Simulation summary

compound  space group  method  DOS within ~0.4 eV of E_F [states/eV per atom]
RhAuSn₂  P3̄m1  r²SCAN+rVV10  0.432